{"formula": "zircon-type hafnium orthosilicate", "case": "shear strain of +4.5% between the [110] and [001] directions", "xc": "GGA-PBEsol", "E(ε) − E(0) [meV per atom]": 7.572, "shear stress component [GPa]": 5.043}